Computed values

Nb3Ni2Ta (space group Amm2, #38) (-0.8% equibiaxial strain in (100)) was studied in r2SCAN, where its unit-cell parameter a equals 3.609 angstrom, its lattice constant b equals 4.167 angstrom, its unit-cell edge length c equals 12.23 angstrom, its ρ equals 10.42 g/cm^3, its ⟨dNN⟩ equals 2.606 angstrom and its shortest Ni–X distance (X in the first shell) equals 2.596 angstrom.

Within HSE06+D3(BJ), HfI6V (space group C2/m, #12) (+0.75% equibiaxial strain in (0001)) is found to have a magnetic moment of 0.00 μB/atom.

Within HSE06+D3, Hf3TeS2H3Br3 (space group Cm) is found to have a cell volume per atom of 19.2 Å^3/atom.

Within Stillinger-Weber (force field), Cd4Se3Te (space group R3m, #160) is found to have a cell volume per atom of 29.2 Å^3/atom.

ReSeTe (space group P3m1) (on the lattice of CrSeTe) was studied in HSE03, where its theoretical Eg equals 0.00 eV.

CdCs2F6Zn (space group Fm-3m, #225) was studied in r2SCAN, where its theoretical direct band gap equals 4.261 eV.

Within r2SCAN, La2O2Se (lanthanum oxyselenide) (space group P-3m1, #164) (at 2 GPa) is found to have a unit-cell parameter a of 4.062 angstrom, a unit-cell edge length c of 7.122 angstrom, a ρ of 6.345 g/cm^3, a ⟨dNN⟩ of 2.542 angstrom, a shortest O–X distance (X in the first shell) of 2.399 angstrom and a first-shell O bond distance (max.) of 2.427 angstrom. Experiment gives La2O2Se (hexagonal La2O3 type, P-3m1) at ambient pressure a = 4.07, c = 7.124 Å.

IrRuSr4 (space group P4/mmm, #123) was studied in LDA (remark: doubtful: it includes the strain energy of another functional's geometry), where its ΔE_mix vs. Fm-3m Sr2Ir and Fm-3m Sr2Ru equals -4.894 meV per atom.

BeGe2MgSb4 (space group I-4, #82) was studied in SCAN0, where its theoretical Eg equals 1.18 eV.

ReRh2 (space group Cmcm, #63) (+2% equibiaxial strain in (010)) was studied in LDA, where its theoretical Eg equals 0.00 eV.

Within CAM-B3LYP, cubic gallium monophosphide is found to have a theoretical direct band gap of 5.494 eV. As measured, it has a smallest direct gap of 2.78 eV (298 K, at zone centre).

CdYZn4 (space group P6/mmm, #191) was studied in PBEsol, where its cell volume per atom equals 17.7 Å^3/atom.

Within AM05, ZrCu3 (space group P63/mmc) is found to have an electronic density of states near the Fermi level (within about 0.2 eV) of 0.734 states/eV per atom.

Ag2CdGeSe2Te2 (space group C2, #5) (uniaxial ε_[010] = +1%, ε⊥ = 0) was studied in PET-MAD-S 1.6 (machine-learned potential), where its frequency of the lowest Γ-point optical mode (negative values denote imaginary frequencies) equals 31.20 cm⁻¹.

AlAs3Ga2 (space group I-4m2, #119) was studied in BEEF-vdW, where its cell volume per atom equals 24.0 Å^3/atom.

YRu2Ga2C (space group P4/mmm) was studied in optPBE-vdW, where its cell volume per atom equals 15.6 Å^3/atom.